Computed values

orthorhombic BaGeH (No. 63), species: H2 by r2SCAN+rVV10 -> reaction energy for H2 evolution 0.90 eV per molecule, mass of H2 liberated in step 1 per unit mass of starting material 0.24 %